Computed values

Q: What does PBEsol ΔSCF on r2SCAN+rVV10 geometries give for an O atom (in C5MoO5; bonded to C; O-C 1.14 Å) of reacted Mo(CO)6 (split into C5MoO5 (on Si) and CO (on Si)) on unpassivated silicon (100) in the p(2×2) tilted-dimer structure (at a coverage of 0.85/nm²) (remark: its lab check passed, but had no case like this; other products may be lower; less sure, as electrons probably drifted into a level that the hole pulls down)?
A: The oxygen 1s ionisation energy referred to the adsorbate-free surface's vacuum level after calibration against a single measured line is 538.57 eV.